Simulation summary

Within r2SCAN meta-GGA, Cu2ZnZrSe4 in I-42m (remark: doubtful) is found to have a directionally averaged hole effective mass (harmonic mean) of 1.896 m_0.
ordered Sn₀.₁₂₅Si₀.₈₇₅C in P3m1, #156 was studied in PBEsol+D3(BJ), where its directionally averaged hole effective mass (harmonic mean) equals 0.588 m_0.
orthorhombic Ag₂O₄S in Fddd, #70 was studied in r²SCAN+D4, where its directionally averaged hole effective mass (harmonic mean) equals 1.307 m_0.
Within DFT (PBE), SrSn3O4 in Cm (remark: doubtful) is found to have a directionally averaged hole effective mass (harmonic mean) of 1.102 m_0.
chalcopyrite AgAlTe₂ (+0.8% biaxial strain in the (001) plane) was studied in rev-vdW-DF2, where its directionally averaged hole effective mass (harmonic mean) equals 0.240 m_0, its ΔE vs. the undeformed cell equals 0.512 meV atom⁻¹ and its average in-plane stress (tensile positive) equals 0.326 GPa.
Lu₄O₃Se₃ in Cm, #8 was studied in DFT (PBE), where its directionally averaged hole effective mass (harmonic mean) equals 0.463 m_0.
m-HfO₂ (+1% biaxial strain in the (010) plane, other dimensions held) was studied in DFT-LDA, where its directionally averaged hole effective mass (harmonic mean) equals 2.304 m_0.
In₄SSe₂Te in R3m, #160 (-2.25% biaxial strain in the (0001) plane) was studied in PBE+D3(BJ), where its directionally averaged hole effective mass (harmonic mean) equals 0.283 m_0, its ΔE vs. the undeformed cell equals 7.272 meV atom⁻¹ and its average in-plane stress (tensile positive) equals -1.780 GPa.
Within optB88-vdW, NbO₈P₂Ta in Pm, #6 (remark: doubtful) is found to have a directionally averaged hole effective mass (harmonic mean) of 4.015 m_0.
AlAs₂B₃N₂ in Pmm2, #25 (at 4 GPa) was studied in r2SCAN meta-GGA (remark: doubtful), where its directionally averaged hole effective mass (harmonic mean) equals 0.383 m_0.
Within PW91+U, the indium iron oxide InFe₃O₆ in R3, #146 (remark: doubtful) is found to have a directionally averaged hole effective mass (harmonic mean) of 1.638 m_0.
ordered Hf₀.₂₅Ti₀.₇₅O₂ in C2/m, #12 (+2% biaxial strain in the (100) plane, other dimensions held) was studied in GFN1-xTB (tight binding), where its directionally averaged hole effective mass (harmonic mean) equals 0.811 m_0, its ΔE vs. the undeformed cell equals 7.643 meV atom⁻¹ and its average in-plane stress (tensile positive) equals 6.076 GPa.
cubic perovskite O₃SrZr was studied in revPBE (remark: doubtful), where its directionally averaged hole effective mass (harmonic mean) equals 1.330 m_0.
GeO₈Si₂Ti in P-1, #2 (at 12 GPa) was studied in GLLB-SC, where its directionally averaged hole effective mass (harmonic mean) equals 1.567 m_0.
Within rSCAN, ordered AlP₀.₇₅As₀.₂₅ in Amm2, #38 (-1.2% uniaxial strain along [010]) is found to have a directionally averaged hole effective mass (harmonic mean) of 0.353 m_0, a ΔE vs. the undeformed cell of 1.288 meV atom⁻¹ and a uniaxial stress σ (positive in tension) of -1.628 GPa.
Within r2SCAN meta-GGA, the calcium lead zirconium oxide CaPbZr₂O₆ in I-42m, #121 (on the lattice of SrPbZr2O6) is found to have a directionally averaged hole effective mass (harmonic mean) of 1.434 m_0.
Within DFT-LDA, AlAsGa₅P₅ in Cm, #8 (at 0.5 GPa) is found to have a directionally averaged hole effective mass (harmonic mean) of 0.226 m_0.
CsKMgS2 in P-4m2 was studied in r2SCAN meta-GGA (remark: doubtful), where its directionally averaged hole effective mass (harmonic mean) equals 2.700 m_0.
Within DFT (PBE), AsLiMnO₄ in Pnma, #62 (+1% uniaxial strain along [001], other dimensions held) (remark: not the ground state) is found to have a directionally averaged hole effective mass (harmonic mean) of 2.202 m_0, a maximum local spin moment of 4.142 μ_B, a ΔE vs. the undeformed cell of 0.533 meV atom⁻¹ and a uniaxial stress σ (positive in tension) of 1.477 GPa.
Ba2HfPbO6 in P4/mmm (+2.4% uniaxial strain along [001], other dimensions held) was studied in r2SCAN meta-GGA (remark: doubtful), where its directionally averaged hole effective mass (harmonic mean) equals 0.858 m_0.
Within DFT (PBE), O₄SiTi in P6₃, #173 (on the lattice of GeSiO4) is found to have a directionally averaged hole effective mass (harmonic mean) of 2.190 m_0.
the barium strontium titanium oxide BaSrTi₂O₆ in Fm-3m, #225 was studied in DFT (PBE) (remark: doubtful), where its directionally averaged hole effective mass (harmonic mean) equals 1.105 m_0.
Within DFT (PBEsol), the lead strontium zirconium oxide PbSrZr₂O₆ in Amm2, #38 (remark: doubtful) is found to have a directionally averaged hole effective mass (harmonic mean) of 1.808 m_0.
Within DFT (PBE), galena (PbS) in Fm-3m is found to have a directionally averaged hole effective mass (harmonic mean) of 0.108 m_0. In experiments on it, the hole mass is 0.1 m_e (approximate).